DFT results

- Sr3NbN3 (P6_3/m): DFT-r2SCAN ab-plane effective electron mass 5.3 m_e, electron m* (∥ c) 1.5 m_e
- C18H16N6 (P21/c): r2SCAN+rVV10 electron eff. mass (18° off the (100) normal) 5.0 m_e, m_e* (18° from [001]) 8.2 m_e, conduction-band effective mass along b 45 m_e
- Bi2ZnPdO6 (R3): DFT-r2SCAN ab-plane effective electron mass 0.68 m_e, electron m* (∥ c) 0.73 m_e
- MgV4O10 (P-1): r2SCAN+U effective mass m_n* for electrons 7° away from [10−1] 5.6 m_e, effective mass m_n* for electrons 6° away from [101] 16 m_e
- TlCr3S5 (C2/m): DFT-r2SCAN conduction-band effective mass along b 1.7 m_e, electron mass 6° off the ab-plane normal 2.1 m_e, effective electron mass at 6° to the a direction 6.2 m_e
- Cs2RbKV2O7 (C2/m): DFT-r2SCAN conduction-band effective mass along b 3.8 m_e, electron eff. mass (20° off the (100) normal) 4.5 m_e, m_e* (20° from [001]) 8.7 m_e
- Cs2PdBrCl5 (I4mm): r2SCAN+rVV10 ab-plane effective electron mass 0.95 m_e, electron m* (∥ c) 0.65 m_e
- Na4In3GaS8 (R-3m): DFT-r2SCAN ab-plane effective electron mass 0.38 m_e, electron m* (∥ c) 0.51 m_e